| compound | space group | system | theory | remark | electron band mass [m₀] |
|---|---|---|---|---|---|
| monoclinic Na2Hg2TeSe | C2/m, No. 12 | - | r2SCAN+rVV10 | - | 0.32 |
| monoclinic BiSb3SSeTe4 | Cm, No. 8 | - | rVV10 | - | 0.30 |
| hexagonal InBr2I | P6_3/mmc, No. 194 | - | HSE | - | 0.72 |
| cubic barium aluminum tantalate (Ba2AlTaO6) | Fm-3m, No. 225 | - | GGA-PBEsol | - | 0.84 |
| monoclinic AgAlSiTe2Se2 | C2, No. 5 | - | GGA-PBEsol | - | 0.53 |
| Ca3SbBr3 | Pm-3m | - | TASK | - | 0.46 |
| orthorhombic BiMoN3 | Pmc2_1, No. 26 | - | GGA-PBEsol | doubtful | 1.00 |
| trigonal Al6P2AsSb3 | P3m1, No. 156 | - | r²SCAN | - | 0.38 |
| orthorhombic In2Ga3As2Sb3 | Imm2, No. 44 | - | HSE | doubtful: the gap is so narrow that the bands may be inverted | 0.02 |
| monoclinic ordered Rb0.2Cs0.8F | C2/m, No. 12 | - | GGA-PBEsol | - | 0.41 |
| tetragonal Cs2Sr2PBi | P4mm, No. 99 | - | WC | - | 0.18 |
| monoclinic MgZn5SSe5 | Pm, No. 6 | - | r2SCAN+D4 | - | 0.15 |
| β-strontium carbodiimide | - | - | TPSS | - | 0.59 |
| trigonal CdZn2S3 | P3m1, No. 156 | +0.8% biaxial strain in the (11-20) plane | DFT-LDA | - | 0.15 |
| monoclinic Al2S2ClBr | Cm, No. 8 | - | rVV10 | doubtful | 0.51 |
| Cd2SbAsS4Br2 | Cm | - | r2SCAN+rVV10+SOC | doubtful | 0.52 |
| monoclinic ordered Sc2Te0.5Se2.5 | C2, No. 5 | - | r²SCAN | doubtful | 1.23 |
| cubic Pb2MnTeO6 | Fm-3m, No. 225 | - | HSE12 | not the ground state | 0.33 |
| CaCdZn5Se7 | R3m | - | GGA-PBEsol | - | 0.11 |
| HgGeF6 | R-3 | - | AM05 | - | 0.52 |
| tetragonal HfZr2PbO8 | I-42m, No. 121 | - | GGA-PBEsol | - | 0.71 |
| trigonal RbHgAlF6 | P312, No. 149 | - | r²SCAN | - | 0.84 |
| monoclinic CaPb2BrCl5 | Cm, No. 8 | - | r2SCAN+rVV10 | - | 0.64 |
| monoclinic Li3PSe3S | Cm, No. 8 | - | rev-vdW-DF2 | doubtful | 1.10 |